Crystal	System	Functional	Remark	Binding energy per atom relative to isolated adatoms (positive = bound) [eV]	Energy to remove one atom from the cluster as an isolated adatom [eV]	Formation energy per atom with respect to bulk metal [eV]	Average binding energy per atom of the supported cluster, free-atom reference (positive = bound) [eV]	Dissociation energy into adsorbed 4-atom and 2-atom clusters [eV]	Dissociation energy into adsorbed 3-atom and 3-atom clusters [eV]
clean α-Al<sub>2</sub>O<sub>3</sub>(0001) surface with an adsorbed Cu_6 cluster	lowest form found, unreacted with the surface	DFT (PBEsol)	the same calculation in r2SCAN+rVV10 missed its lab check; the flat form isn't level	1.68	2.66	1.19	2.88	2.21	3.00